First-principles data

With PET-OMAD-S (machine-learned potential), we obtain for the (100) surface of KInTe2 [I4/mcm] (4.3 Å film) an E_surf of 0.17 J m⁻².
Calculations on trigonal Na3Li3ZnNi2O6 [P31m] with MACE-MPA-0 (machine-learned potential) yield a Voigt–Reuss–Hill shear modulus of 37.24 GPa, an E_VRH of 94.48 GPa, a maximum zone-centre vibrational frequency of the computational cell of 510.4 cm⁻¹, an energy relative to the composition-weighted average of NaLiZnO2 and NaLiNiO2 in their P3m1 forms of 1.217 meV atom⁻¹, a Hill-averaged Poisson ratio of 0.269 and a longitudinal acoustic velocity (polycrystalline average) of 5.682 km s⁻¹.